{"compound": "Cd3ZnHg2O6", "space_group": "C2/c", "method": "DFT-PBEsol", "mean electron mass [m_e]": 0.84}
{"compound": "HgAsP", "space_group": "R3m", "method": "DFT-r2SCAN", "mean electron mass [m_e]": 0.25}
{"compound": "Ga6Al2Se5S3", "space_group": "P3m1", "system": "-1.5% (0001) biaxial strain", "method": "r²SCAN+D3(BJ)", "mean electron mass [m_e]": 0.72}
{"compound": "CuS2O7", "space_group": "P-1", "system": "under an applied pressure of 9 GPa", "method": "DFT-r2SCAN", "remark": "doubtful", "mean electron mass [m_e]": 5.07}